| compound | case | functional | remark | internuclear distance of the molybdenum-oxygen bond [Å] | shortest Mo–Cl bond [Å] | largest bonded Mo–Cl distance [Å] | smallest r(Mo–O) to a substrate atom [Å] | longest Mo–O bond length to the surface [Å] | vertical distance above the highest heavy atom of the adsorbate-free surface [Å] |
|---|---|---|---|---|---|---|---|---|---|
| surface-hydroxylated m-HfO2(-111) (2.3 OH_t and 2.3 OH_br per nm²) | Mo atom (in Cl3HMoO; bonded to O and 3 Cl, and to 2 O of the surface) of the adsorbed product of the step O-MoCl4* + H2O → O-MoCl3(OH)* + HCl (earlier: MoCl5 binds at O-H and loses Cl as HCl), coverage 0.76 per nm² | r2SCAN+rVV10 | the product may have lower forms | 2.15 | 2.31 | 2.51 | 1.69 | 2.05 | 0.9 |